[transition-state theory with Eckart tunneling on PW6B95-D3(BJ)//ωB97X-D3(BJ)] the gas-phase abstraction Rh(EtCp)(CO)2 + O → Rh(cyclo[C(CHCH3)CHCHCHCH])(CO)2 + OH (remark: not checked against measurements; overstated, as the saddle lies below the reactants): log10 of the rate constant in cm³ molecule⁻¹ s⁻¹ (100 °C, high-pressure limit) = -9.2, log10 of the rate constant in cm³ molecule⁻¹ s⁻¹ (200 °C, high-pressure limit) = -9.2, log10 of the rate constant in cm³ molecule⁻¹ s⁻¹ (300 °C, high-pressure limit) = -9.2, log10 of the rate constant in cm³ molecule⁻¹ s⁻¹ (400 °C, high-pressure limit) = -9.3
[harmonic transition-state theory on r2SCAN+rVV10//rev-vdW-DF2] elementary step RhCl(CO)₂(ads) + H(ads) → Rh(CO)₂(ads) + HCl(ads) on RhAl(110) (Al/Rh termination) precovered with 11.9 H atoms/nm², supercell area of 1.01 nm² (remark: the same calculation in rev-vdW-DF2 missed its lab check on clean surfaces' barriers; may be too fast, as any rise to the separated fragments isn't counted): log10 of the forward rate constant in s⁻¹ (200 °C, per site at unit coverages) = -0.6, log10 of the forward rate constant in s⁻¹ (300 °C, per site at unit coverages) = 1.9, log10 of the forward rate constant in s⁻¹ (400 °C, per site at unit coverages) = 3.7
[r2SCAN] an extra Ni atom in densified amorphous SiO2, charge 0, mean over cells (remark: the glass is a bond-switching model; an electronic state is unsure): Bader charge of Ni (at the transition state of migration) = 0.26 e, net spin moment (at the transition state of migration) = 0.0 μB, distance from Ni to its nearest atom (at the transition state of migration) = 1.90 Å, strain energy of the glass (at the transition state of migration) = 0.95 eV
[HSE06 ΔSCF on r2SCAN+rVV10 geometries] bare Si(100), with buckled dimers (p(2×2)), C atom (bonded to H and 2 C; one of 2 alike) of intact adsorbed benzotriazole, coverage 0.85 per nm² (remark: not checked against measurements; less sure, as electrons probably drifted into a level that the hole pulls down): core-level C 1s binding-energy shift (relative to C bonded to H and 2 C in gaseous benzotriazole, a mean over 2 such atoms) = -0.51 eV
[r2SCAN+rVV10] Hf₂Si₂O₅N₂ glass, reaction Si-O + HCl → Si-Cl + H-O of one molecule with one Si-O bond, for one representative 1.67 Å Si–O bond, attacked Si coordinated by 2 O and 2 N, leaving O by 2 Si, Si–O–Si angle 129° (remark: barely checked against measurements; a learned potential made the glass; other bonds change too; probably about 0.2 eV too low, to judge by coupled cluster on molecules; the search is unsure in glasses with a metal; the highest of 2 saddles): transition-state energy (relative to the free gas and the empty glass) = 1.63 eV, activation barrier (from the molecule's lowest state beside the bond) = 0.17 eV
[r2SCAN ΔSCF on r2SCAN+rVV10 geometries] hydroxylated monoclinic HfO2(-111), with 2.3 terminal OH and 2.3 bridging OH per nm², N atom (in C12H29N3Ta; bonded to 2 C and Ta) of the adsorbed product of the step O-H* + Ta(NtBu)(NEt2)3 → O-Ta(NtBu)(NEt2)2* + HNEt2, coverage 0.76 per nm² (remark: its lab check passed, but had no case like this; the product may have lower forms): core-level N 1s binding energy (from the vacuum level of the adsorbate-free surface, calibrated to one measured line) = 402.99 eV
[PBEsol] W (Im-3m), Ag randomly substituted for W, N_defects/N_sites = 6.0/100: density of states at the Fermi level = 0.48 states/(eV atom)
[HSE06] C (Fd-3m), Pt_C, charge -2, spin 1, about C3v symmetry, nucleus: C with 4 C at 1.54 to 1.57 Å, 2.91 Å from the atom with the most spin, mean of 6 alike (remark: the ground state is unsure): principal ¹³C hyperfine value (smallest in size) = 7.96 MHz, principal ¹³C hyperfine value (middle in size) = 8.41 MHz, principal ¹³C hyperfine value (largest in size) = 9.94 MHz, core-polarization part of the isotropic ¹³C hyperfine coupling = -0.35 MHz
[optB88-vdW//rev-vdW-DF2] Al(iPr-amd)I adsorbed on Al/Cu-terminated θ-CuAl2(101), iPr-amd: N,N'-diisopropylacetamidinate (remark: the same calculation in rev-vdW-DF2 missed its lab check): formation energy (against Al(s), CH4(g), NH3(g), HI(g) and H2(g)) = 2.82 eV
[PBEsol on HSE06 geometries] zinc-blende InP (F-43m), V_In-Si_In complex, charge -1, spin 1/2, about C1 symmetry, nucleus: In with 4 P at 2.54 to 2.57 Å, 2.55 Å from the atom with the most spin: net spin on the atom (in its Voronoi cell) = 0.008 electrons
[RPBE on r2SCAN geometries] NiSi2 (Fm-3m), V on Ni's site: magnetic moment of V = 0.84 μB
[HISS] V_O defect in amorphous In-Sn oxide, In/Sn = 9/1, per-site values, averaged (remark: a learned potential made the glass; leaves out levels buried in the valence band, so may be too shallow; some of its traps are shallow in r2SCAN, and may ionise in a larger cell): filled Kohn-Sham defect level relative to the conduction band minimum (charge 0) = -1.09 eV
[HISS] cubic Y₂O₃ (Ia-3), Sb_Y, at the Y site with 6 O neighbors (average distance 2.28 Å), spin moment 0 μB in the -2 charge state and 1 μB in the -3 charge state (remark: it has rearranged away from the named sites; one charge is never the lowest (negative U); such values missed their lab check): vertical photoionization energy (electron release from charge -3) = 2.39 eV
[PBEsol on HSE06 geometries] alpha-GaN, Nᵢ-Mn_Ga complex, charge -1, spin 2, about Cs symmetry, nucleus: Ga with 4 N at 1.89 to 1.96 Å, 3.21 Å from the atom with the most spin, mean of 2 alike: quadrupole coupling eQVzz/h of ⁶⁹Ga = -13.1 MHz, net spin on the atom (in its Voronoi cell) = 0.011 electrons
[RPBE on rescaled rev-vdW-DF2 geometries] single platinum atom in place of Ni in the top plane of the ferromagnetic Ni (100) surface (remark: the same calculation in rev-vdW-DF2 missed its lab check on pure metals): substitution energy (Pt taken from solid Pt, Ni returned to ferromagnetic solid Ni) = -0.50 eV, segregation energy (from the like site 5.2 Å deep, negative if this site is favored) = -0.29 eV
[rev-vdW-DF2 on r2SCAN+rVV10 geometries] GeSe₂ glass, reaction Ge-Se + NH3 → Ge-NH2 + H-Se of one molecule with one Ge-Se bond, attack on the Ge of an GeSe4 unit at one 2.37 Å bond chosen for a low saddle point, leaving Se shared by 2 Ge with a bridging angle of 101° (remark: not checked against measurements; a learned potential made the glass): energy of the molecule beside the bond before it reacts (relative to the free gas and the empty glass) = -0.37 eV